Simulation summary

Crystal & Space group & Functional & Result \\
\hline
UPbK$_2$S$_4$ & P2/m, #10 & DFT-HSE06 & calculated energy gap 2.46 eV \\
Na2LiCuO2 & P42/mnm & DFT-r2SCAN & first-neighbor distance r(Cu–O) 1.79 Å; first-neighbor distance r(Li–O) 1.79 Å; first-neighbor distance r(Na–O) 2.39 Å \\